DFT results

Formula  Symmetry  Case  Functional  Remark  Surface energy γ [J m-2]
BiAs3Se6  P21/m  (010) surface, 3.8 Å film  LDA  doubtful: it includes the strain energy of another functional's geometry  0.30